First-principles data

| Crystal | Space group | System | Method | Remark | Result |
|---|---|---|---|---|---|
| VNaO$_2$S | P4/mmm | - | GGA-PBE | - | energy of formation -1.67 eV per atom |
| BiLiO$_3$ | R$\bar{3}$c | - | SevenNet-l3i5 (machine-learned potential) | without LO-TO splitting | top optical phonon 603 cm⁻¹ |
| Y2HfSiO7 | Cm | -0.5% uniaxial strain along [001] | LDA | - | mean electron mass 0.48 electron masses |
| GaBSb$_2$ | P$\bar{4}$m2 | at 4 GPa | PBE0 | doubtful: the step to a band edge, which was taken from another method's bands, may not hold here | computed band gap 0.74 eV |